DFT results

[r²SCAN+D3(BJ)] In4P2AsSb (R3m), Mg substituting for In (next to 3 P and 1 Sb), 1 in 16 (remark: doubtful: it includes the strain energy of another functional's geometry): substitution energy = -0.51 eV